First-principles data

VMoGe₄ [#65] by RPA@r2SCAN -> E_mix (ref. MoGe₂ and VGe₂, both I4/mmm) 10.36 meV/atom
V₃MoGe₈ [#71] by MS2 (remark: doubtful: it includes the strain energy of another functional's geometry) -> E_mix (ref. MoGe₂ and VGe₂, both I4/mmm) -2.059 meV/atom
VMo3Ge8 [Immm] by mBEEF (remark: doubtful: it includes the strain energy of another functional's geometry) -> E_mix (ref. MoGe₂ and VGe₂, both I4/mmm) -2.652 meV/atom